[PBEsol on HSE06 geometries] 4H-SiC, Al(Si)-Be(Si) pair, 4H polytype, charge -1, spin 1, on the hexagonal site of Si and the hexagonal site of Si, about C1 symmetry, nucleus: Si with 4 C at 1.84 to 1.90 Å, 1.87 Å from the atom with the most spin (remark: the ground state is unsure; the isotropic part lacks core polarization): Si-29 contact hyperfine constant = 7.90 MHz, anisotropic HF interaction constant b for ²⁹Si (defined by A∥ = a + 2b) = -0.39 MHz
[HSE06 hybrid DFT] c-Si, Al(Si)-Te(Si) pair, charge 0, spin 1/2, about C3v symmetry, nucleus: Si with 4 Si at 2.35 to 2.36 Å, 3.64 Å from the atom with the most spin, mean of 6 alike (remark: the cell is far too small for this state; the isotropic part lacks core polarization): Si-29 contact hyperfine constant = -11.0 MHz, anisotropic HF interaction constant b for ²⁹Si (defined by A∥ = a + 2b) = -0.50 MHz